Computed values

1. gaseous SiEt(OMe)2, name: ethyldimethoxosilicon: B2GP-PLYP-D3(BJ)//ωB97X-D3(BJ) (remark: not checked against measurements) vertical ionization energy 7.14 eV, adiabatic ionization energy 5.79 eV, electron affinity at the fixed neutral geometry 0.30 eV, adiabatic electron affinity EA_ad 1.06 eV, vertical detachment energy of the anion 1.81 eV
2. gaseous PbI4, name: lead tetraiodide: ωB97M-V//ωB97X-D3(BJ) (remark: not checked against measurements) vertical ionization energy 9.57 eV, adiabatic ionization energy 9.07 eV, adiabatic electron affinity EA_ad 3.61 eV
3. gaseous SnF(OH)3, name: fluorotrihydroxotin: CCSD(T)//ωB97X-D3(BJ) (remark: not checked against measurements) vertical ionization energy 12.27 eV, adiabatic ionization energy 11.27 eV, electron affinity at the fixed neutral geometry 0.49 eV, adiabatic electron affinity EA_ad 1.29 eV, vertical detachment energy of the anion 3.09 eV
4. gaseous Si(allyl)Cl3, name: (allyl)trichlorosilane: ωB97M-V//ωB97X-D3(BJ) (remark: not checked against measurements) vertical ionization energy 9.73 eV, adiabatic ionization energy 9.18 eV, adiabatic electron affinity EA_ad 0.35 eV, vertical detachment energy of the anion 2.54 eV
5. gaseous ZrPhCl3, name: trichloro(phenyl)zirconium: r2SCAN-D4//ωB97X-D3(BJ) (remark: not checked against measurements) vertical ionization energy 9.31 eV, adiabatic ionization energy 8.65 eV, electron affinity at the fixed neutral geometry 1.11 eV, adiabatic electron affinity EA_ad 1.39 eV, vertical detachment energy of the anion 1.78 eV
6. gaseous GeClBr2, name: dibromochlorogermyl radical: PBE0-D3(BJ)//ωB97X-D3(BJ) (remark: not checked against measurements) vertical ionization energy 9.23 eV, adiabatic ionization energy 8.26 eV, electron affinity at the fixed neutral geometry 2.90 eV, adiabatic electron affinity EA_ad 3.74 eV, vertical detachment energy of the anion 4.26 eV
7. gaseous IF2, name: iodine difluoride: ωB97M-V//ωB97X-D3(BJ) (remark: not checked against measurements) vertical ionization energy 11.12 eV, adiabatic ionization energy 9.86 eV, electron affinity at the fixed neutral geometry 3.45 eV, adiabatic electron affinity EA_ad 4.03 eV, vertical detachment energy of the anion 4.18 eV
8. gaseous IrF3Cl, name: chlorotrifluoroiridium: B2GP-PLYP-D3(BJ)//ωB97X-D3(BJ) (remark: not checked against measurements) vertical ionization energy 11.98 eV, electron affinity at the fixed neutral geometry 4.11 eV, adiabatic electron affinity EA_ad 4.35 eV, vertical detachment energy of the anion 4.59 eV
9. gaseous Sr(C5Me5)2, name: bis(pentamethylcyclopentadienyl)strontium: PBE0-D3(BJ)//ωB97X-D3(BJ) (remark: not checked against measurements) vertical ionization energy 6.38 eV, adiabatic ionization energy 6.30 eV, electron affinity at the fixed neutral geometry 0.19 eV
10. gaseous AlH(NEtMe2), name: (ethyldimethylamine)hydridoaluminium: PBE0-D3(BJ)//ωB97X-D3(BJ) (remark: not checked against measurements) vertical ionization energy 6.35 eV, adiabatic ionization energy 5.98 eV
11. gaseous ZnCl(NSi2H6), name: chloro(disilylamido)zinc: r2SCAN-D4//ωB97X-D3(BJ) (remark: not checked against measurements) vertical ionization energy 9.26 eV, adiabatic ionization energy 8.93 eV, adiabatic electron affinity EA_ad 1.16 eV, vertical detachment energy of the anion 2.61 eV
12. gaseous ScEtCl2, name: dichloro(ethyl)scandium: CCSD(T)//ωB97X-D3(BJ) (remark: not checked against measurements) vertical ionization energy 9.36 eV, adiabatic ionization energy 8.50 eV, electron affinity at the fixed neutral geometry 0.65 eV, adiabatic electron affinity (rearranged anion) 1.08 eV, vertical detachment energy of the rearranged anion 1.51 eV
13. gaseous Ti(NHMe)(OMe)3, name: trimethoxo(methylamido)titanium: r2SCAN-D4//ωB97X-D3(BJ) (remark: not checked against measurements) vertical ionization energy 8.03 eV, adiabatic ionization energy 7.26 eV, adiabatic electron affinity EA_ad 0.07 eV, vertical detachment energy of the anion 0.67 eV
14. gaseous GeMe(CF3), name: methyl(trifluoromethyl)germanium: CCSD(T)//ωB97X-D3(BJ) (remark: not checked against measurements) vertical ionization energy 9.53 eV, adiabatic ionization energy 9.00 eV, electron affinity at the fixed neutral geometry 1.28 eV, adiabatic electron affinity EA_ad 1.42 eV, vertical detachment energy of the anion 1.52 eV
15. gaseous MoCl5(SH), name: pentachloro(sulfanyl)molybdenum: B2GP-PLYP-D3(BJ)//ωB97X-D3(BJ) (remark: not checked against measurements) vertical ionization energy 10.15 eV, IE_ad (rearranged cation structure) 8.26 eV, electron affinity at the fixed neutral geometry 3.73 eV, adiabatic electron affinity EA_ad 4.19 eV, vertical detachment energy of the anion 4.25 eV
16. gaseous Ni(OMe), name: methoxonickel: ωB97M-V//ωB97X-D3(BJ) (remark: not checked against measurements) vertical ionization energy 7.99 eV, adiabatic ionization energy 7.86 eV, electron affinity at the fixed neutral geometry 0.96 eV